First-principles data

Task: estimate the HSE06 on r2SCAN geometries result for an O atom (bonded to 1 In and 2 Ga; 3.96 Å from the defect) at interstitial H (charge -1; as a hydroxyl; nearest metals Ga at 2.3 Å, Ga at 2.4 Å, Ga at 3.0 Å, Ga at 3.0 Å and Ga at 3.1 Å) in amorphous InGaZnO4 of low density (5.53 g/cm³) (remark: such values missed their lab check; a learned potential made the glass; metals trap two of the electrons, and in HSE06 such forms are almost never as stable as charge +1; includes a lasting rearrangement of the glass).
Answer: quadrupole coupling C_Q of ¹⁷O 6.00 MHz

Q: What does B2GP-PLYP-D3(BJ)//ωB97X-D3(BJ) give for gaseous TaS2 (name: tantalum disulfide) (remark: not checked against measurements)?
A: The vertical ionization energy is 8.12 eV, the adiabatic ionization energy is 8.12 eV, the vertical electron affinity is 2.14 eV, the adiabatic electron affinity is 2.18 eV and the anion vertical detachment energy is 2.39 eV.